[r2SCAN+rVV10] NH3 on a free-standing WS2 monolayer, coverage 0.72 per nm², intact: net Bader charge on the adsorbate = 0.03 e, vacuum level shift on adsorption = -0.44 eV